When a Zn atom (with a share of the trapped electrons; neighbours O at 1.93, 1.98 and 2.05 Å; nearest metal In at 2.63 Å; 2.48 Å from the defect) at interstitial H (charge -1; as a hydroxyl; nearest metals Zn at 2.5 Å, Zn at 2.5 Å, In at 2.6 Å, In at 2.9 Å and In at 3.1 Å) in indium zinc oxide (amorphous, 1 In per 1 Zn) is calculated with r2SCAN (remark: not checked against measurements; a learned potential made the glass; it may ionize in a larger cell; metals trap two of the electrons, and in HSE06 such forms are almost never as stable as charge +1; includes a lasting rearrangement of the glass; without the cell's charged background, about 0.2 eV higher per unit of positive charge; with the core hole its sign may differ), the Zn 1s binding energy shift without final-state effects, relative to the Zn average in the defect-free film is 0.60 eV and the initial-state Zn 1s core-level binding energy shift relative to the same atom in the defect-free structure is 0.83 eV. We ran ωB97X-D3(BJ) on gaseous VH(NHMe)3⁺ (singlet, cation of: hydridotris(methylamido)vanadium) and found that its zero-point vibrational energy is 4.661 eV.